With r²SCAN, we obtain for a dilute Pt impurity in tetragonal V₅SiC₂ [#140] a heat of solution of Pt of 0.14 eV, a heat of solution of Pt at saturation of 1.26 eV and a change of volume by one atom of Pt of 5.6 Å³.
With r²SCAN, we obtain for a dilute Pt impurity in monoclinic ScHf₅N₅ [#12] a heat of solution of Pt of 1.95 eV, a heat of solution of Pt at saturation of 4.20 eV and a change of volume by one atom of Pt of 4.7 Å³.
With r²SCAN, we obtain for a dilute Pt impurity in tetragonal Hf₅Si₄ [#92] a heat of solution of Pt of -0.62 eV, a heat of solution of Pt at saturation of 1.15 eV and a change of volume by one atom of Pt of 5.6 Å³.
With r²SCAN, we obtain for a dilute Pt solute in TaNbC2 [R-3m] a heat of solution of Pt of 3.24 eV, a heat of solution of Pt at saturation of 3.89 eV and a change of volume by one atom of Pt of 15.0 Å³.